DFT results

Mg2Cd5STe6 (space group Cm), +2% uniaxial strain along [010]
functional: M06
computed smallest valence-to-conduction band gap at the same k-point: 2.172 eV

cadmium hafnate (CdHfO3) (space group R-3)
functional: HSE06
computed smallest valence-to-conduction band gap at the same k-point: 4.747 eV